Crystal & Space group & Method & Remark & net spin moment [μ_B/atom] \\
\hline
TlNbOCl4 & C2, No. 5 & r²SCAN+rVV10 & - & 0.00 \\
Pr2InGaO6 & R-3, No. 148 & DFT (r2SCAN) & 4f moments left out & 0.00 \\
Hf2WB6 & R-3m, No. 166 & DFT (r2SCAN) & - & 0.00 \\
Y2B2Br & P-6m2, No. 187 & DFT (r2SCAN) & - & 0.00 \\
SrAu3Ge & P4/nmm & DFT (PBE) & - & 0.00 \\
PbCl2 & Fm-3m & r²SCAN+rVV10 & - & 0.00 \\
Hf2Mo3Re & R-3m & DFT (PBE) & - & 0.00 \\
Li2SiTe3 & Cmc21, No. 36 & r²SCAN+rVV10 & - & 0.00 \\
Y3PbB & Pm-3m & DFT (r2SCAN) & - & 0.00 \\
K2LiAlCl6 & P-3m1, No. 164 & r²SCAN+rVV10 & - & 0.00 \\
TmMgPt & P-62m, No. 189 & DFT (r2SCAN) & 4f moments left out & 0.00 \\
CaNd2N2Se & P63/mmc, No. 194 & DFT (r2SCAN) & 4f moments left out & 0.00 \\
GeSi2O6 & C2 & DFT (r2SCAN) & - & 0.00 \\
GaAlSiO5 & P-1, No. 2 & DFT (PBEsol) & - & 0.00 \\
B1 caesium chloride & - & r²SCAN+rVV10 & - & 0.00 \\
ZnIr2Se4 & Fd-3m, No. 227 & DFT (PBEsol) & - & 0.00 \\